[r2SCAN+rVV10+SOC] Mo2Si8VW in Cmm2, No. 35, (010)-oriented surface, slab thickness = 11.7 Å: work function Φ = 4.6 eV
[HISS] Au6Ag2In in C2/m, (100) surface, 8.7 Å film (remark: doubtful): work function Φ = 4.7 eV
[r2SCAN+SOC] AlC2Ta2Zr3 in P3m1, No. 156, (11-20)-oriented surface, slab thickness = 4.7 Å: work function Φ = 3.5 eV
[DFT-LDA] Cu7GaSi2 in I4/mmm, No. 139, (100)-oriented surface, slab thickness = 4.0 Å (remark: doubtful): work function Φ = 4.9 eV
[DFT (PBEsol)] C2N3Sc8 in C2/m, No. 12, (110)-oriented surface, slab thickness = 5.5 Å: work function Φ = 3.1 eV
[r2SCAN meta-GGA] Ag2BaIn4Rh in R-3m, No. 166, (11-20)-oriented surface, slab thickness = 4.6 Å: work function Φ = 3.6 eV
[DFT (PBEsol)] Au2Cu8Si in C2/m, (100) surface, 19.0 Å film: work function Φ = 4.7 eV
[DFT (PBEsol)] Bi2Ca3Sb in P6_3/mcm, No. 193, (10-10)-oriented surface, slab thickness = 21.5 Å (remark: doubtful): work function Φ = 3.8 eV
[r2SCAN+rVV10] BMg2Pd2Pt4 in I4/mmm, No. 139, (101)-oriented surface, slab thickness = 18.6 Å: work function Φ = 5.0 eV
[SOGGA] CaCuSn in P4/nmm, No. 129, (100)-oriented surface, slab thickness = 6.7 Å: work function Φ = 3.5 eV
[vdW-DF-cx] Hf2In3Ti4 in C2/m, No. 12, (100)-oriented surface, slab thickness = 13.8 Å: work function Φ = 3.4 eV
[HSE06 hybrid DFT] Au2Ag6Sb in Immm, (010) surface, 8.7 Å film: work function Φ = 4.1 eV
[HSE12+SOC] AuNi2Sn2 in P3m1, No. 156, (11-20)-oriented surface, slab thickness = 8.5 Å: work function Φ = 4.7 eV
[DFT (PBEsol)] Co3Ga2 in P4/mmm, No. 123, (110)-oriented surface, slab thickness = 7.9 Å: work function Φ = 4.9 eV
[DFT (PBEsol)] Ni3Ti-type Pt3Zr, (0001)-oriented surface, slab thickness = 20.8 Å: work function Φ = 5.1 eV
[DFT-LDA] IrSiTa in Pnma, No. 62, (001)-oriented surface, slab thickness = 3.6 Å: work function Φ = 4.5 eV